{"compound": "gaseous Sc(OH)(OEt)2⁺", "system": "doublet, cation of: diethoxo(hydroxo)scandium", "method": "ωB97X-D3(BJ)", "lowest Hirshfeld spin population on one ethoxo ligand": 0.02, "highest Hirshfeld spin population on one ethoxo ligand": 0.96}